Computed values

Within rev-vdW-DF2, an ordered monolayer of the phosphonic acid C6H6F9O3P (R-PO(OH)2 → RPO3H* + ½ H2, R = 1H,1H,2H,2H-perfluorohexyl) on adsorbate-free Rh(111) surface (molecular coverage 3.22 nm⁻², 2 per periodic cell) (remark: this kind of calculation missed its lab check) is found to have a d_SAM (top uncoated-surface atom to top adsorbate atom, excl. H) of 10.1 Å.

Within rev-vdW-DF2, an ordered monolayer of the thiol C8H18S (R-SH → RS* + ½ H2, R = octyl) on clean (110) facet of RuAl (molecular coverage 3.19 nm⁻², 2 per periodic cell) (remark: this kind of calculation missed its lab check; r2SCAN+rVV10's magnetism here may be an artefact) is found to have a d_SAM (top uncoated-surface atom to top adsorbate atom, excl. H) of 7.9 Å.

Within rev-vdW-DF2, an ordered monolayer of the amine C4H11N (R-NH2 → RNH2*, R = butyl) on pristine (1-102) face of the α polymorph of Al2O3 (molecular coverage 2.74 nm⁻², 2 per periodic cell) (remark: this kind of calculation missed its lab check) is found to have a d_SAM (top uncoated-surface atom to top adsorbate atom, excl. H) of 3.6 Å.